Calculated properties

formula, symmetry, system, method, remark, result
zinc-blende Ge0.5Si0.5, F-43m, "hafnium substitutional on germanium, ordered cell, q = 0, Hf relaxed off-site", HSE06 (partly with r2SCAN force constants) + T-matrix, "not checked against measurements; from a small supercell, whose images affect the defect strongly; the real, disordered material conducts heat much less well", phonon frequency at the scattering resonance 1.4 THz
clean (110)-oriented NiAl surface, -, "C atom (bonded to O and Co; one of 2 alike) of intact adsorbed Co(CO)3(NO), adsorbed at an areal density of 1.08/nm²", r2SCAN on r2SCAN+rVV10 geometries, -, "Bader atomic charge q(C) in the electronic ground state 1.08 e; C Bader charge (core-hole state, incl. hole charge) 0.42 e; ΔN_Bader of the adsorbate (core-hole state minus ground state, overestimates charge transfer) 0.96; highest minus lowest initial-state C 1s core-level shift (CLS) among like atoms 0.08 eV"